Calculated properties

Q: What does rev-vdW-DF2//r2SCAN+rVV10 give for the etch step (*O)2SiF2 + H2O(g) + H2O(g) → (*O)SiF2(OH) + *OH + H2O(g) (H2O breaking the Si-O back bond, with a second H2O as the proton's relay; once the site has reacted with 1 HF) on amorphous SiO2 with 4.1 OH per nm² (at the Si that starts bonded to F at 1.57, F at 1.58, O at 1.60 and O at 1.61 Å, whose 1.61 Å bond breaks, 1.45 nm² cell) (remark: not checked against measurements; one patch of a glass that a learned potential made; one site of one small amorphous model; the surface is metastable, as it has a lower form)?
A: The total binding energy of the two coadsorbed reactants relative to the free molecules and surface (negative if bound) is -1.39 eV and the energy of the separated products relative to the separated reactants is -0.53 eV.

Task: estimate the RPBE//r2SCAN+rVV10 result for the etch step (*Ge)2(*GeH)GeH + H2O(g) + H2O(g) → (*Ge)2GeH(OH) + *GeH2 + H2O(g) (H2O breaking the Ge-Ge dimer bond, with a second H2O as the proton's relay) on (2×1) Ge(100) with one hydrogen atom chemisorbed on each atom of the surface dimers (cell area 1.28 nm²) (remark: not checked against measurements).
Answer: total binding energy of the two coadsorbed reactants relative to the free molecules and surface (negative if bound) 0.01 eV, energy of the separated products relative to the separated reactants 0.43 eV, ΔE (separated reactants → adsorbed products) 0.43 eV and E_des of the gaseous product 0.00 eV

Q: What does r2SCAN+rVV10 give for the etch step *Al + *NH2 + HF(g) + NH3(g) → *Al-F + NH3(g) + NH3(g) (HF turning NH2 into NH3, with NH3 as the proton's relay) on AlN(0001) with 0.75 ML NH2 and 0.25 ML NH3 on the top-layer Al sites (cell area 1.00 nm²) (remark: not checked against measurements; the polar slab has an unscreened field)?
A: The total binding energy of the two coadsorbed reactants relative to the free molecules and surface (negative if bound) is -1.15 eV, the energy of the separated products relative to the separated reactants is -1.71 eV and the ΔE (separated reactants → adsorbed products) is 0.18 eV.

Task: estimate the RPBE//r2SCAN+rVV10 result for the etch step (*Ge)2SiF2 + HF(g) + H2O(g) → (*Ge)SiF3 + *GeH + H2O(g) (HF breaking the Si-Ge back bond, with H2O as the proton's relay; once the site has reacted with 1 HF) on Si0.5Ge0.5(100)-(2×1) surface, each dimer atom capped by one H (starting geometry around one Si atom: Si-F bonds of 1.60 and 1.60 Å, Si-Ge bonds of 2.37 and 2.37 Å, in a cell of 1.22 nm²) (remark: not checked against measurements; one random arrangement of the alloy).
Answer: total binding energy of the two co-adsorbed molecules before reaction (negative if bound) -0.11 eV, net reaction energy including product desorption, relative to the separated reactants -0.64 eV, ΔE_rxn (separated reactants → adsorbed products, before desorption) -0.41 eV and E_des(product) -0.23 eV

Task: estimate the r2SCAN+rVV10 result for the etch step (*N)2(*NH)SiF + HF(g) + H2O(g) → (*N)2SiF2···*NH2 + H2O(g) (HF adding across the Si-N back bond (to *NH), with H2O as the proton's relay; biaxially strained by +4%) on (0001)-oriented β-Si3N4 covered by NH2 and NH species at respective areal densities of 6.0 and 6.0 per nm² (cell area 1.62 nm²) (remark: not checked against measurements).
Answer: total binding energy of the two coadsorbed reactants relative to the free molecules and surface (negative if bound) -1.24 eV, energy of the separated products relative to the separated reactants -0.07 eV, ΔE (separated reactants → adsorbed products) -0.74 eV and E_des of the gaseous product 0.67 eV

Q: What does HSE06-D3(BJ)//r2SCAN+rVV10 give for the etch step (*Si)SiH2F + HF(g) + H2O(g) → *SiH + H2O(g) + SiH2F2(g) (HF breaking the last Si-Si back bond, with H2O as the proton's relay) on Si(111) surface with each topmost Si atom bonded to one H atom (cell area 1.15 nm²) (remark: not checked against measurements)?
A: The total binding energy of the two coadsorbed reactants relative to the free molecules and surface (negative if bound) is -0.77 eV, the energy of the separated products relative to the separated reactants is -1.03 eV, the ΔE (separated reactants → adsorbed products) is -1.49 eV and the combined desorption energy of the two volatile products is 0.46 eV.

Task: estimate the r2SCAN+rVV10 result for the etch step *Hf + *OH + HCl(g) + H2O(g) → *Hf-Cl + H2O(g) + H2O(g) (HCl turning OH into H2O, with H2O as the proton's relay) on hydroxylated monoclinic HfO2(-111) with terminal OH, bridging OH and H2O densities of 2.3, 2.3 and 2.3 nm⁻², respectively (1.31 nm² supercell) (remark: not checked against measurements).
Answer: total binding energy of the two co-adsorbed molecules before reaction (negative if bound) -1.42 eV, net reaction energy including product desorption, relative to the separated reactants -0.42 eV, ΔE_rxn (separated reactants → adsorbed products, before desorption) -2.05 eV and desorption energy (E_des) of both product molecules 1.63 eV

Q: What does rev-vdW-DF2//r2SCAN+rVV10 give for the etch step *Sr + *OH + HF(g) + NH3(g) → *Sr-F + H2O(g) + NH3(g) (HF turning OH into H2O, with NH3 as the proton's relay, with its F going to Sr) on hydroxylated tetragonal SrTiO3(001), SrO-ended, with 3.3 OH that bridge two Sr and 3.3 lattice OH per nm² (1.21 nm² supercell) (remark: not checked against measurements; the surface is metastable, as it has a lower form)?
A: The total binding energy of the two co-adsorbed molecules before reaction (negative if bound) is -1.40 eV, the net reaction energy including product desorption, relative to the separated reactants is -0.75 eV, the ΔE_rxn (separated reactants → adsorbed products, before desorption) is -1.91 eV and the desorption energy (E_des) of both product molecules is 1.16 eV.

Task: estimate the ωB97M-V//r2SCAN+rVV10 result for the etch step *YF2 + *O + HF(g) + H2O(g) → *YF2-F + *O-H + H2O(g) (HF splitting its H-F bond over YF2 and O, with H2O as the proton's relay) on fluorinated bixbyite Y2O3(111), with 3.1 bridging F per nm² (1.94 nm² supercell) (remark: not checked against measurements).
Answer: total binding energy of the two co-adsorbed molecules before reaction (negative if bound) -1.89 eV, net reaction energy including product desorption, relative to the separated reactants -1.62 eV, minimum ΔE_rxn over the sites sampled (separated reactants → separated products) -1.76 eV, ΔE_rxn (separated reactants → adsorbed products, before desorption) -2.74 eV and E_des(product) 1.12 eV

Q: What does HSE06-D3(BJ)//r2SCAN+rVV10 give for the etch step *Zn + *OH + HF(g) + H2O(g) → *Zn-F + H2O(g) + H2O(g) (HF turning OH into H2O, with H2O as the proton's relay, with its F going to Zn) on amorphous InGaZnO4 with an OH coverage of 6.9 nm⁻² (1.16 nm² supercell) (remark: not checked against measurements; one patch of a glass that a learned potential made; the surface is metastable, as it has a lower form)?
A: The total binding energy of the two co-adsorbed molecules before reaction (negative if bound) is -1.75 eV, the net reaction energy including product desorption, relative to the separated reactants is 0.89 eV, the minimum ΔE_rxn over the sites sampled (separated reactants → separated products) is -0.27 eV and the ΔE_rxn (separated reactants → adsorbed products, before desorption) is -1.40 eV.

Task: estimate the HSE06-D3(BJ)//r2SCAN+rVV10 result for the etch step (*NH)2(*O)Si(OH) + HF(g) + H2O(g) → (*NH)(*O)SiF(OH) + *NH2 + H2O(g) (HF breaking the Si-N back bond, with H2O as the proton's relay) on a-Si2N2O with coverages of 1.7 nm⁻² for NH2, 3.4 nm⁻² for OH and 3.4 nm⁻² for NH (at the Si atom initially bonded to two O (1.62, 1.66 Å) and two N (1.70, 1.73 Å), 1.73 Å bond cleaved, 1.18 nm² surface cell) (remark: not checked against measurements; one patch of a glass that a learned potential made; one site of one small amorphous model; the surface is metastable, as it has a lower form).
Answer: total binding energy of the two coadsorbed reactants relative to the free molecules and surface (negative if bound) -1.33 eV and net energy change from separated reactants to separated products at the best site located -1.10 eV